Task: estimate the PBEsol result for Mn3Co4Sn (space group P4/mmm).
Answer: electronic density of states near the Fermi level (within about 0.2 eV) 0.664 states/eV per atom, spin polarization near the Fermi level 95.20 % and maximum site-projected spin moment 2.965 Bohr magnetons

Task: estimate the r2SCAN result for MoPd4 (space group I4/m) (ε_biax = +3% in the (001) plane, all other strains zero).
Answer: electronic density of states near the Fermi level (within about 0.2 eV) 0.828 states/eV per atom, E(ε) − E(0) 34.52 meV per atom and direction-averaged in-plane stress σ_ip (positive for tension) 11.45 GPa

Q: What does LDA give for Cs3In3As2 (space group R-3m)?
A: The electronic density of states near the Fermi level (within about 0.2 eV) is 1.175 states/eV per atom.

Q: What does LDA+SOC give for YbPd2Pt (space group P4/mmm) ((001) biaxial strain, ε = -1.6%) (remark: doubtful: the average over energy may be far from the value at the Fermi level itself, and can even change the other way)?
A: The electronic density of states near the Fermi level (within about 0.2 eV) is 4.395 states/eV per atom.

Q: What does HSE06+D3(BJ) give for NbW2S3Te2Se (space group Cm)?
A: The electronic density of states near the Fermi level (within about 0.2 eV) is 0.255 states/eV per atom.

Q: What does MS2 give for TaCu2 (space group Fd-3m) ((110) biaxial strain, ε = +1.6%)?
A: The electronic density of states near the Fermi level (within about 0.2 eV) is 1.763 states/eV per atom.

Q: What does PBEsol give for CaGe2P2 (space group R-3m) ((0001) biaxial strain, ε = +0.8%)?
A: The electronic density of states near the Fermi level (within about 0.2 eV) is 0.083 states/eV per atom, the E(ε) − E(0) is 1.102 meV per atom and the direction-averaged in-plane stress σ_ip (positive for tension) is 1.195 GPa.

Q: What does HSE06 give for Ta2Pd (space group I4/mcm)?
A: The electronic density of states near the Fermi level (within about 0.2 eV) is 0.661 states/eV per atom.